compound & method & energy of formation [eV per atom] \\
\hline
kesterite Li2CuPS4 & DFT-PBEsol & -0.75 \\